First-principles data

r²SCAN+rVV10//rev-vdW-DF2 run on C2H4* + O* → CH2CH* + OH* on Mo(110) (remark: not checked against measurements) finished: ΔE_rxn (species adsorbed separately) = 0.65 eV
optB88-vdW//r²SCAN+rVV10 run on clean Ru(0001) surface, reaction [C2H3O2]* + HfCp(OMe)3 → OMe* + [C2H3O2]Hf(C5H5)(OMe)2* (HfCp(OMe)3 = (cyclopentadienyl)trimethoxohafnium) at a full inhibitor layer of acetic acid (bound by AcOH → C2H3O2* + ½ H2; 7.6 per nm²), less one molecule per cell,, simulation cell cross-section 1.57 nm² (remark: not checked against measurements) finished: ΔE, separated reactants → adsorbed products = -0.17 eV